We ran PBEsol on Pd3YO4 (space group Pm-3n) and found that its calculated bandgap energy is 0.0 eV.

We ran DD-RSH-CAM with r2SCAN's spin-orbit coupling on GeSiAs2 (space group Cm) and found that its calculated bandgap energy is 1.9 eV.

We ran PBEsol on Ti3Nb3Ga2 (space group R32) and found that its calculated bandgap energy is 0.0 eV.

When Ti5ON4 (space group C2/m) is calculated with r2SCAN, the calculated bandgap energy is 0.0 eV.

When NbO2I (space group Ama2) is calculated with DD-r2SCANH with spin-orbit coupling, the calculated bandgap energy is 1.9 eV.

When GaAg2RbCs2S4 (space group P21/c) is calculated with HSE06, the calculated bandgap energy is 3.2 eV.

When Sc7Se6S (space group R-3) is calculated with r2SCAN, the calculated bandgap energy is 0.0 eV.

We ran HSE06 on Cs2Pd3HfTe6 (space group R-3m) and found that its calculated bandgap energy is 0.9 eV.

When Cu2ZnSiTe2S2 (space group C2) is calculated with r2SCANh, the calculated bandgap energy is 1.8 eV.

When IrLiSe2 (space group R-3m) is calculated with HSE06, the calculated bandgap energy is 1.7 eV.

When Ir2CaSi2 (space group I4/mmm) is calculated with HSE06, the calculated bandgap energy is 0.0 eV.

When Ga3Sc2La3O12 (space group Ia-3d) is calculated with r2SCAN, the calculated bandgap energy is 3.9 eV.